Task: estimate the HSE06 on r2SCAN geometries result for a Ga atom (bonded to 5 O; to 4 O without the defect; 2.67 Å from the defect) at interstitial H (charge -1; as a hydroxyl; nearest metals Ga at 2.4 Å, Ga at 2.7 Å, Ga at 2.7 Å, Zn at 2.7 Å and Zn at 2.7 Å) in amorphous In-Ga-Zn oxide (In:Ga:Zn = 1:3:2) (remark: such values missed their lab check; a learned potential made the glass; metals trap two of the electrons, and in HSE06 such forms are almost never as stable as charge +1; includes a lasting rearrangement of the glass).
Answer: C_Q (e²qQ/h) of ⁷¹Ga 19.5 MHz

Q: What does r2SCAN give for a Ga atom (bonded to 4 O at 1.83 to 1.89 Å) in non-crystalline In-Ga oxide of metal composition In:Ga = 1:2 (defect-free, quenched sample 4) (remark: such values missed their lab check; a learned potential made the glass)?
A: The C_Q (e²qQ/h) of ⁷¹Ga is -18.7 MHz and the EFG tensor asymmetry is 0.84.

Task: estimate the LAK on r2SCAN geometries result for a Ga atom (bonded to 4 O; 3.95 Å from the defect) at interstitial H (charge +1; as a hydroxyl; nearest metals Ga at 2.3 Å, Ga at 2.4 Å, Ga at 2.5 Å, Ga at 2.6 Å and Ga at 3.4 Å) in non-crystalline Ga-Zn oxide of metal composition Ga:Zn = 5:1 (remark: such values missed their lab check; a learned potential made the glass; includes a lasting rearrangement of the glass).
Answer: C_Q (e²qQ/h) of ⁷¹Ga -8.6 MHz

Q: What does HSE06 on r2SCAN geometries give for a Ga atom (bonded to 5 O at 1.82 to 2.19 Å) in amorphous In-Ga oxide (In:Ga = 2:1) (defect-free, quenched sample 3) (remark: such values missed their lab check; a learned potential made the glass)?
A: The C_Q (e²qQ/h) of ⁷¹Ga is -27.7 MHz.

Task: estimate the HSE06 on r2SCAN geometries result for a Ga atom (bonded to 6 O; to 5 O without the defect; 2.62 Å from the defect) at an O vacancy holding two H (charge +2; as one H on metal and a hydroxyl; the missing O was bonded to 1 In and 2 Ga; nearest metals Ga at 1.8 Å, Ga at 1.9 Å, In at 2.5 Å, Ga at 3.2 Å and Ga at 3.6 Å) in non-crystalline In-Ga oxide of metal composition In:Ga = 1:5 (remark: such values missed their lab check; a learned potential made the glass).
Answer: C_Q (e²qQ/h) of ⁷¹Ga 14.8 MHz

Q: What does HSE06 on r2SCAN geometries give for a Ga atom (bonded to 5 O at 1.89 to 2.02 Å) in amorphous phase of In-Ga-Zn-O with 1:4:1 cation stoichiometry (defect-free, quenched sample 3) (remark: such values missed their lab check; a learned potential made the glass)?
A: The C_Q (e²qQ/h) of ⁷¹Ga is -12.7 MHz.

Q: What does LAK on r2SCAN geometries give for a Ga atom (bonded to 4 O; 2.27 Å from the defect) at an O vacancy with one H 2.5 Å away (charge -1; as H on metal; the missing O was bonded to 2 Ga and 2 Zn; the metals nearest to the vacant site are Zn at 1.6 Å, Ga at 2.1 Å, Ga at 2.2 Å, Zn at 2.4 Å and Ga at 3.6 Å) in non-crystalline Ga-Zn oxide of metal composition Ga:Zn = 2:1 (remark: such values missed their lab check; a learned potential made the glass; metals trap two of the electrons; the sign means little, as η is near 1)?
A: The C_Q (e²qQ/h) of ⁷¹Ga is 10.9 MHz.

Q: What does LAK on r2SCAN geometries give for a Ga atom (neighbours O at 1.82, 1.91, 1.94 and 2.03 Å; H at 1.62 Å; nearest metal Ga at 2.99 Å; 1.62 Å from the defect) at interstitial H (charge -1; as H on metal; nearest metals Ga at 1.6 Å, In at 2.0 Å, Ga at 2.7 Å, In at 2.7 Å and Ga at 3.3 Å) in non-crystalline In-Ga oxide of metal composition In:Ga = 1:1 (remark: such values missed their lab check; a learned potential made the glass; usually not the lowest form at this charge)?
A: The C_Q (e²qQ/h) of ⁷¹Ga is -10.4 MHz and the EFG tensor asymmetry is 0.32.

Q: What does HSE06 on r2SCAN geometries give for a Ga atom (bonded to 4 O; 3.67 Å from the defect) at an O vacancy with one H 2.2 Å away (charge -1; as H on metal; the missing O was bonded to 1 In, 1 Ga and 1 Zn; the metals nearest to the vacant site are In at 1.6 Å, Ga at 1.7 Å, Zn at 2.5 Å, Zn at 2.7 Å and Ga at 3.7 Å) in amorphous-phase InGaZnO$_4$ (remark: such values missed their lab check; a learned potential made the glass; metals trap two of the electrons, and in HSE06 such forms are almost never as stable as charge +1)?
A: The C_Q (e²qQ/h) of ⁷¹Ga is -13.7 MHz.

Task: estimate the r2SCAN result for a Ga atom (neighbours O at 1.82, 1.85 and 1.87 Å; H at 1.65 Å; nearest metal Ga at 3.00 Å; 1.65 Å from the defect) at an O vacancy holding two H (charge +2; as one H on metal and a hydroxyl; the missing O was bonded to 1 Ga and 2 Zn; nearest metals Ga at 1.9 Å, Zn at 2.0 Å, Zn at 2.5 Å, Ga at 3.3 Å and Zn at 3.4 Å) in amorphous phase of In-Ga-Zn-O with 1:1:2 cation stoichiometry (remark: such values missed their lab check; a learned potential made the glass).
Answer: C_Q (e²qQ/h) of ⁷¹Ga -9.2 MHz and EFG tensor asymmetry 0.42

Q: What does r2SCAN give for a Ga atom (bonded to 4 O; 3.38 Å from the defect) at interstitial H (charge -1; as a hydroxyl; nearest metals Zn at 2.4 Å, Zn at 2.5 Å, Ga at 2.9 Å, Ga at 3.2 Å and In at 3.3 Å) in amorphous In-Ga-Zn oxide (In:Ga:Zn = 3:1:2) (remark: such values missed their lab check; a learned potential made the glass; it may ionize in a larger cell; metals trap two of the electrons, and in HSE06 such forms are almost never as stable as charge +1; includes a lasting rearrangement of the glass)?
A: The C_Q (e²qQ/h) of ⁷¹Ga is 14.3 MHz and the EFG tensor asymmetry is 0.28.

Task: estimate the r2SCAN result for a Ga atom (bonded to 4 O; 3.61 Å from the defect) at an O vacancy holding one H (charge +1; as H on metal; the missing O was bonded to 2 Ga and 1 Zn; nearest metals Ga at 1.8 Å, Ga at 2.7 Å, Zn at 3.0 Å, Zn at 3.5 Å and Ga at 3.6 Å) in non-crystalline Ga-Zn oxide of metal composition Ga:Zn = 1:1 (remark: such values missed their lab check; a learned potential made the glass).
Answer: C_Q (e²qQ/h) of ⁷¹Ga 19.7 MHz and EFG tensor asymmetry 0.55

Task: estimate the r2SCAN result for a Ga atom (bonded to 6 O; to 5 O without the defect; 2.54 Å from the defect) at interstitial H (charge +1; as a hydroxyl; nearest metals Ga at 2.5 Å, Zn at 2.6 Å, Zn at 2.8 Å, In at 2.9 Å and In at 2.9 Å) in amorphous In-Ga-Zn oxide (In:Ga:Zn = 2:3:1) (remark: such values missed their lab check; a learned potential made the glass).
Answer: C_Q (e²qQ/h) of ⁷¹Ga -23.3 MHz and EFG tensor asymmetry 0.65

Task: estimate the r2SCAN result for a Ga atom (bonded to 5 O at 1.84 to 2.09 Å) in amorphous phase of In-Ga-Zn-O with 3:2:1 cation stoichiometry (defect-free, quenched sample 8) (remark: such values missed their lab check; a learned potential made the glass; the sign means little, as η is near 1).
Answer: C_Q (e²qQ/h) of ⁷¹Ga 17.1 MHz and EFG tensor asymmetry 0.90

Task: estimate the LAK on r2SCAN geometries result for a Ga atom (bonded to 4 O; 2.39 Å from the defect) at an O vacancy holding two H (charge +2; as one H on metal and a hydroxyl; the missing O was bonded to 3 Ga; nearest metals Ga at 1.7 Å, Ga at 2.1 Å, Ga at 2.9 Å, Ga at 3.3 Å and Ga at 3.4 Å) in amorphous-phase Ga$_2$O$_3$ (remark: such values missed their lab check; a learned potential made the glass).
Answer: C_Q (e²qQ/h) of ⁷¹Ga 32.1 MHz

Q: What does r2SCAN give for a Ga atom (bonded to 4 O at 1.84 to 1.92 Å) in amorphous phase of In-Ga-Zn-O with 1:2:1 cation stoichiometry (defect-free, quenched sample 8) (remark: such values missed their lab check; a learned potential made the glass)?
A: The C_Q (e²qQ/h) of ⁷¹Ga is 16.6 MHz and the EFG tensor asymmetry is 0.44.